* W(110) (clean surface), (cyclopentadienyl)tris(dimethylamido)hafnium adsorbed on a full inhibitor layer of hexafluoroacetylacetone (enol) (bound by Hhfac → C5HO2F6* + ½ H2; 2.0 per nm²), cell footprint 1.48 nm²: transition-state theory on r2SCAN+rVV10 (remark: not checked against measurements; with estimated vibrations) Arrhenius desorption activation energy of the intact molecule at 250 °C 0.95 eV, log10(ν_des / s⁻¹) for desorption of the intact molecule at 250 °C 19.1, log10 of the molecular desorption rate constant in s⁻¹ at 150 °C 7.8, log10 of the molecular desorption rate constant in s⁻¹ at 250 °C 10.0, log10 of the molecular desorption rate constant in s⁻¹ at 350 °C 11.4
* In(OH)⁺ + O dissociation pathway of isolated InO(OH)⁺: ωB97M-V//ωB97X-D3(BJ) (remark: not checked against measurements) dissociation energy at 0 K 2.21 eV
* MoCl5 adsorbed on Ir(111), with a quarter layer of O in fcc hollows (2×2), coverage 0.98 per nm², intact: r2SCAN+rVV10 (remark: at best metastable, as a reacted form is lower in r2SCAN+rVV10; a bond of the surface opens) shortest Cl(adsorbate)-Ir(surface) bond length 2.36 Å, shortest Mo(adsorbate)-O(surface) bond length 1.76 Å, largest change in Mo-Cl bond length on adsorption 0.362 Å
* methylated amorphous SiO2 (a model of SiOCH), with 2.8 Si-CH3 and 1.4 OH per nm², reaction Ru(tmm)(CO)3 → Ru(tmm)(CO)2* + CO (Ru(tmm)(CO)3 = tricarbonyl(trimethylenemethane)ruthenium) at a full inhibitor layer of butyltrihydroxysilane (bound by Si(nBu)(OH)3 → SiC4H11O3* + H*; 2.8 per nm²), 1.45 nm² cell, gas at 10 Pa: transition-state theory on rev-vdW-DF2//r2SCAN+rVV10 (remark: not checked against measurements; a surface atom is drawn up, over an unknown barrier; an unconfirmed saddle; one patch of a glass that a learned potential made; the slab may have a lower form; with estimated vibrations) common logarithm of the forward reaction rate coefficient (per second, from the adsorbed state) at 250 °C -8.1
* bare Ru(0001), reaction [C5H9O2]* + Hf(NMe2)4 → NMe2* + [C5H9O2]Hf(NMe2)3* (Hf(NMe2)4 = tetrakis(dimethylamido)hafnium) at a full inhibitor layer of pivalic acid (bound by tBuCOOH → C5H9O2* + ½ H2; 3.8 per nm²), less one molecule per cell,, 1.57 nm² cell, gas at 10 Pa: transition-state theory on r2SCAN+rVV10 (remark: not checked against measurements; a chelated product may be lower; a product has no bond to the surface, and might desorb; the product can fall back, so it assumes a further step that takes 1 s; with estimated vibrations) log10 of the net turnover frequency in s⁻¹ at 150 °C, neglecting competing reactions -14.2, log10 of the net turnover frequency in s⁻¹ at 250 °C, neglecting competing reactions -12.8, log10 of the net turnover frequency in s⁻¹ at 350 °C, neglecting competing reactions -12.8
* InGaZnO4 in a low-density amorphous state at 5.24 g/cm³, In atom (bonded to 5 O; 3.95 Å from the defect) at interstitial H (charge -1; as a hydroxyl; nearest metals Ga at 2.4 Å, Zn at 2.8 Å, In at 2.9 Å, Ga at 3.0 Å and Ga at 3.2 Å): LAK on r2SCAN geometries (remark: such values missed their lab check, which had only other elements; a learned potential made the glass; it may ionize in a larger cell; metals trap two of the electrons, and in HSE06 such forms are almost never as stable as charge +1; includes a lasting rearrangement of the glass) ¹¹⁵In quadrupolar coupling constant C_Q -225 MHz
* *CH2C(O)CHC(CH2)O → *CH2C(O)CHC(CH)O + *H over Mo(111): harmonic transition-state theory on rev-vdW-DF2 (remark: this method missed its lab check on barriers) log10 of the rate constant of the forward reaction in s⁻¹ at 200 °C 4.6, log10 of the rate constant of the forward reaction in s⁻¹ at 300 °C 6.1, log10 of the rate constant of the forward reaction in s⁻¹ at 400 °C 7.1, base-10 logarithm of the per-site reverse rate constant in s⁻¹ at 300 °C and unit coverages 5.1
* the reaction SiCl2* → SiCl* + Cl* on Si-terminated CoSi2(111): RPBE//rev-vdW-DF2 (remark: not checked against measurements) reaction energy at infinite separation of the adsorbed species -0.05 eV
* amorphous Si3N4 with surface densities of 4.3 NH2 and 4.3 NH per nm², MoO2Cl2 adsorbed on a full inhibitor layer of benzenethiol (bound by PhSH + NH2* → C6H5S* + NH3; 3.4 per nm²), less one molecule per cell,, cell footprint 1.16 nm²: transition-state theory on HSE06-D3(BJ)//r2SCAN+rVV10 (remark: not checked against measurements; one patch of a glass that a learned potential made; the slab has a lower form; with estimated vibrations) Arrhenius desorption activation energy of the intact molecule at 400 °C 1.28 eV, log10 of the molecular desorption rate constant in s⁻¹ at 250 °C 5.0, log10 of the molecular desorption rate constant in s⁻¹ at 400 °C 7.7, log10 of the molecular desorption rate constant in s⁻¹ at 550 °C 9.5
* bare wurtzite ZnO(10-10), etch step CH2F2(g) → CH2F (on 1 O and 1 Zn) + F (on 1 Zn) (CH2F2 breaking its C-F bond), 1.34 nm² cell: rev-vdW-DF2//r2SCAN+rVV10 (remark: not checked against measurements) E_ads of the reactant (negative if bound) -0.52 eV, relative energy of the product (separated reactants = 0) -1.38 eV
* the reaction OH* → H* + O* on Al-terminated RuAl(100) precovered with 20.5 O per nm², 1.07 nm² cell: r2SCAN+rVV10//rev-vdW-DF2 (remark: the same calculation in rev-vdW-DF2 missed its lab check on clean surfaces' barriers; the surface itself rearranges; the layer rearranges into a higher form than its reference, and a lower one may exist; an adsorbed state may be short-lived; the layer has a lower arrangement that the search missed; the barrier may be too high, as the path starts above the reactants' lowest state; the saddle has no imaginary mode on a rigid slab; may include a further rebuilding of the surface) intrinsic activation energy of the surface step, from the adsorbed reactant 2.90 eV
* V_O defect in the interface region of a-Al2O3 on a-InGa3Zn2O8, 0.8 Å into the amorphous InGa3Zn2O8 from interface 2, total charge 0, reaction: the O vacancy + H2 → 2 H on its cations: HISS (remark: one path at one site in one model; not checked against measurements) TS energy referenced to the separated reactants, neutral site and gas-phase H2 1.00 eV, final-state energy on the reaction path, measured from the unreacted neutral site and isolated H2 -0.60 eV